Simulation summary

With r2SCAN molecular dynamics, we obtain for a primary knock-on selenium atom in tungsten diselenide (2H stacking, PKA with 3 bonded W, 150-atom cell, 0 K, lattice from r2SCAN+rVV10, launched along [-1 0.24 0.76 0.03] (38° from a bonded neighbour), path 1.0 Å from the Se atom 3.1 Å in front) a largest single-atom E_kin excluding the struck atom, following a recoil of 6.91 eV of 1.1 eV, a largest single-atom E_kin excluding the struck atom, following a recoil of 11.9 eV of 1.8 eV, a largest single-atom E_kin excluding the struck atom, following a recoil of 14.3 eV of 2.1 eV, a largest single-atom E_kin excluding the struck atom, following a recoil of 17.2 eV of 2.4 eV, a largest single-atom E_kin excluding the struck atom, following a recoil of 20.6 eV of 3.3 eV and a largest single-atom E_kin excluding the struck atom, following a recoil of 24.8 eV of 5.2 eV.